Calculated properties

We ran PET-OMat-S (machine-learned potential) on tetragonal YOCl (P4/nmm) and found that its elastic modulus C44 is 22.19 GPa, its polycrystalline Poisson's ratio ν (Hill average) is 0.316, its polycrystalline longitudinal elastic wave velocity vl is 4.963 km/s, its polycrystalline shear wave velocity is 2.573 km/s and its θD from the mean sound velocity is 332.6 K.
When In3AsSb2 (Imm2) (-0.75% [100] uniaxial strain) is calculated with MACE-MPA-0 (machine-learned potential) (remark: without LO-TO splitting), the highest phonon wavenumber at q = 0 (without LO–TO splitting) is 198 cm-1.